First-principles data

- TiSiO<sub>4</sub> (titanium orthosilicate) in Cmmm, No. 65, under biaxial strain of -0.8% in the (010) plane: PET-OMat-S (machine-learned potential) lowest optical phonon at the zone centre (negative if imaginary) 134.9 cm⁻¹
- Sn<sub>2</sub>SSe in R-3m, No. 166: GGA-PBEsol volume 24.9 Å³ per atom
- BiSbO<sub>2</sub>Te<sub>2</sub> in Cmmm, No. 65, at 3 GPa: r²SCAN theoretical band gap 0.00 eV
- Pb2CGe in R3m: SevenNet-l3i5 (machine-learned potential) elastic constant C11 105.2 GPa, elastic constant C12 18.08 GPa, elastic constant C13 -8.81 GPa, elastic constant C33 40.94 GPa, elastic constant C44 -1.48 GPa
- HgTiO<sub>3</sub> (mercury titanate) in Imma, No. 74: GGA-PBEsol (remark: doubtful) hole mass (harmonic mean over directions) 2.052 m_e
- Sr<sub>3</sub>HfSn<sub>2</sub>O<sub>9</sub> in P4/mmm, No. 123, cell parameters taken from Sr<sub>3</sub>HfTi<sub>2</sub>O<sub>9</sub>: r²SCAN mean distance to the nearest neighbour 2.151 Å, mean distance from the Sn site to its 6 nearest neighbours 1.989 Å
- ScTaPd<sub>2</sub>Si<sub>2</sub> in R3m, No. 160: GGA-PBE formation energy -0.58 eV per atom
- LiCaGa in P-6m2, on the lattice of LiCaSn: r2SCAN+SOC (remark: doubtful) density of states within about 0.2 eV of the Fermi level 0.740 states/eV per atom
- MnFe<sub>3</sub> in Pmm2, No. 25: MEAM (force field) lowest optical phonon at the zone centre (negative if imaginary) 102.7 cm⁻¹
- Bi<sub>2</sub>FeAlO<sub>6</sub> in C2/m, No. 12: SevenNet-0 (machine-learned potential) bulk modulus 119 GPa
- RuCoPtSi<sub>6</sub> in Cmmm, No. 65: GGA-PBE density 6.560 g/cm³, mean distance to the nearest neighbour 2.392 Å, lattice constant a 5.466 Å, lattice constant b 17.66 Å, lattice constant c 5.492 Å
- LaGe<sub>2</sub> (lanthanum digermanide) in I4/mmm, No. 139: vdW-DF-cx theoretical band gap 0.00 eV; vs observed: LaGe2 (ThSi2 type (tI12), I41/amd): band gap = 0 eV (a metal, no gap)
- CsCl-type CuZr, under biaxial strain of -1% in the (111) plane: GGA-PBE volume 17.3 Å³ per atom
- Mg<sub>2</sub>AsCl in P3m1, No. 156, under biaxial strain of +2.4% in the (0001) plane: GW (G₀W₀@LDA) theoretical band gap 2.09 eV
- CuPt-ordered GaAlAs2 in R3m, +3% uniaxial strain along [0001], other dimensions held: CHGNet 0.3.0 (machine-learned potential) (remark: without LO-TO splitting) highest zone-center phonon 221 cm⁻¹
- In4GaPSb4 in Cm: r²SCAN (remark: doubtful: the gap is so narrow that the bands may be crossed or inverted) theoretical band gap 0.06 eV
- tetradymite-type Sb<sub>2</sub>SeTe<sub>2</sub>, under biaxial strain of +2.25% in the (0001) plane: rVV10 energy relative to the unstrained cell 6.713 meV/atom, mean in-plane stress, positive in tension 1.466 GPa
- Sn<sub>2</sub>SSe<sub>3</sub>, 2D slab: PBE+SOC (remark: doubtful) electron affinity 5.26 eV
- EuLa<sub>3</sub>Pt<sub>2</sub>Al<sub>14</sub> in Imm2, No. 44: PBE+U lattice constant a 6.185 Å, lattice constant b 6.193 Å, lattice constant c 21.88 Å
- TiSn<sub>3</sub>S<sub>8</sub> in R-3m, No. 166: GGA-PBE theoretical smallest direct gap 0.595 eV
- tetragonal Hf2SrBaO6 in P4/mmm, (001) in-plane biaxial strain of +1.5%, no out-of-plane cell relaxation: GGA-PBEsol mean distance to the nearest neighbour 2.242 Å, shortest distance from Ba to its first shell of neighbours 2.958 Å, longest distance from Ba to its first shell of neighbours 2.967 Å
- SrSc<sub>2</sub>ZrO<sub>6</sub> in R32, No. 155: r²SCAN hole mass (harmonic mean over directions) 0.900 m_e
- SnSiC2 in P-4m2, +2.4% biaxial strain in the (001) plane: GGA-PBE (remark: without LO-TO splitting) highest zone-center phonon 656 cm⁻¹
- Ta<sub>2</sub>W<sub>2</sub>MoN<sub>5</sub> in P3m1, No. 156, biaxially strained by +2.4% in the (0001) plane, cell otherwise fixed: GGA-PBEsol mean distance to the nearest neighbour 2.208 Å, shortest distance from W to its first shell of neighbours 2.177 Å, longest distance from W to its first shell of neighbours 2.234 Å